Calculated properties

| Compound | System | Theory | Remark | Result |
|---|---|---|---|---|
| an antiparallel bilayer of HfSe2 on GaSe with its upper layer shifted 5/6 of the cell's long diagonal from AbbA AcB stacking | sites lettered from the bottom, anions in capitals, strained to a common lattice, AbbA BaC is at 1/3 | r2SCAN+rVV10 | not checked against measurements | sliding energy relative to the AbbA BaC registry 35.63 meV per unit cell; interlayer spacing d (between the facing atomic planes) 3.564 Å; electrostatic potential step Δφ across the slab (vacuum above minus below) -81.9 mV |
| an antiparallel bilayer of SnS2 on GaSe midway between AbbA BaC and AbbA CbA stacking | sites lettered from the bottom, anions in capitals, strained to a common lattice | rev-vdW-DF2 | not checked against measurements; sensitive to the choice of valence shells | sliding energy relative to the AbbA BaC registry 14.80 meV per unit cell; interlayer spacing d (between the facing atomic planes) 3.191 Å |